DFT results

Compound; Space group; Case; Theory; Result
B20 MnSi; -; (001)-oriented surface, thickness t = 9.0 Å; DFT-LDA; "density of states within about 0.2 eV of the Fermi energy 0.653 states/eV per atom; spin polarization near the Fermi level -31.10 %; max. atomic spin moment ms 2.771 μB"
rock-salt TiN; Fm-3m; (001) surface, 8.5 Å film; LDA (VWN); density of states within about 0.2 eV of the Fermi energy 0.537 states/eV per atom
FeMoSi2; P21; -; DFT (PBE); "density of states within about 0.2 eV of the Fermi energy 0.758 states/eV per atom; spin polarization near the Fermi level 0.58 %; max. atomic spin moment ms 0.657 μB"
L12 Zn₃Ti; #221; -; optB86b-vdW; "density of states within about 0.2 eV of the Fermi energy 0.781 states/eV per atom; average Fermi velocity 3.545 10⁵ m/s"
rhombohedral Mo₃W; #166; (0001)-oriented surface, thickness t = 5.5 Å; DFT (PBE); density of states within about 0.2 eV of the Fermi energy 1.106 states/eV per atom
trigonal GaInNSb; #156; -; DFT (PBE); density of states within about 0.2 eV of the Fermi energy 0.202 states/eV per atom
rhombohedral MoLiC₂; #166; -; DFT (PBEsol); "density of states within about 0.2 eV of the Fermi energy 0.367 states/eV per atom; average Fermi velocity 4.432 10⁵ m/s"
AlSb; I-4m2; (100) surface, 5.4 Å film; DFT (PBEsol); density of states within about 0.2 eV of the Fermi energy 0.328 states/eV per atom
hexagonal TiAs; #194; (11-20)-oriented surface, thickness t = 9.1 Å; PW91; density of states within about 0.2 eV of the Fermi energy 0.799 states/eV per atom
D022 Al₃Ta; -; -; rev-vdW-DF2; "density of states within about 0.2 eV of the Fermi energy 0.161 states/eV per atom; average Fermi velocity 3.422 10⁵ m/s"
FeB-type TiSi; Pnma; (001) surface, 12.3 Å film; DFT-LDA; density of states within about 0.2 eV of the Fermi energy 0.769 states/eV per atom
cubic Mo; #229; (111)-oriented surface, thickness t = 6.3 Å; BLYP; density of states within about 0.2 eV of the Fermi energy 1.178 states/eV per atom
cubic NbC; #216; (110)-oriented surface, thickness t = 5.1 Å; rev-vdW-DF2; density of states within about 0.2 eV of the Fermi energy 0.570 states/eV per atom
LuS; -; (001) surface slab, about 11 Å thick, with zirconium in place of the outermost lutetium; DFT (PBE); density of states within about 0.2 eV of the Fermi energy 0.532 states/eV per atom
monoclinic TiHfSi₂; #11; (110)-oriented surface, thickness t = 9.0 Å; PW91; density of states within about 0.2 eV of the Fermi energy 0.717 states/eV per atom
D019 Co₃Nb; -; (10-10)-oriented surface, thickness t = 9.0 Å; DFT (PBE); density of states within about 0.2 eV of the Fermi energy 1.508 states/eV per atom